Simulation summary

According to DFT (LDA), the (11-20) surface of SnGe2 [P-3m1] (6.4 Å film, hydrogen-capped) has an electron affinity χ of 3.6 eV.
According to WC, the (11-20) surface plane of HfSiC2 [P3m1] (slab thickness = 5.0 Å) has an electron affinity χ of 3.3 eV.